r2SCAN predicts that Hf4CoGa3 [Pmm2] has a density of states within about 0.2 eV of the Fermi level of 0.577 states/eV per atom.

r2SCAN predicts that YAu2Cu3O6 [C2/m] (keeping the YBi2Cu3O6 lattice) has a mean distance to the nearest neighbour of 1.925 Å and a mean distance from the Au site to its 6 nearest neighbours of 2.408 Å.

LDA gives Fe2Pt [Fd-3m] (↑↑↓↓) a density of states within about 0.2 eV of the Fermi level of 1.525 states/eV per atom, a largest spin moment on one atom of 1.809 μB and an energy relative to the parallel start of 149.7 meV per Fe atom.

r2SCAN gives Co7Ir [I4/mmm] a density of states within about 0.2 eV of the Fermi level of 0.856 states/eV per atom, a spin polarisation near the Fermi level of -73.38 % and a largest spin moment on one atom of 2.041 μB.

r2SCAN gives Ru4PtNi [P3m1] a volume of 13 Å³ per atom.

r2SCAN gives CoCu4In7 [Cmm2] a density of 8.122 g/cm³, a mean distance to the nearest neighbour of 2.661 Å, a lattice constant a of 5.153 Å, a lattice constant b of 9.611 Å, a lattice constant c of 9.221 Å and a mean distance from the In site to its first shell of neighbours of 3.025 Å.

rVV10 gives Si3H10Cl2N2O4 [P-1] a lowest optical phonon at the zone centre (negative if imaginary) of 17.22 cm⁻¹.

LDA predicts that NaBiS2 (sodium bismuth sulfide) [R-3m] (initial space group R-3m) has a volume of 23 Å³ per atom.

PET-OMAD-S (machine-learned potential) gives CaLaAuZn [F-43m] a shear modulus (Hill average) of 25.81 GPa, a Young's modulus (Hill average) of 67.22 GPa, an elastic constant C11 of 83.78 GPa, an elastic constant C12 of 42.99 GPa, an elastic constant C44 of 30.21 GPa and a Poisson's ratio (Hill average) of 0.302.

r2SCAN+D3(BJ) gives C4H10Te [P1] a formation energy of -0.1 eV per atom.

r2SCAN+rVV10 predicts that ScBN2 [P-6m2] (on the lattice of AlBN2) has a density of states within about 0.4 eV of the Fermi level of 0.542 states/eV per atom.

LDA+SOC predicts that Fe4ZnGaN2 [P-6m2] has a net magnetic moment of 0.4 μB per atom.

HISS+SOC predicts that Y4PdAu2Zn [R-3m] has a volume of 23 Å³ per atom.

PBEsol gives Ge3SeTe2 [P-3m1] a volume of 24 Å³ per atom.

AM05 gives InAl3SbAs3 [P3m1] a calculated smallest direct gap of 0.538 eV.

rev-vdW-DF2 gives BiSF [P63mc] a formation energy of -1.3 eV per atom.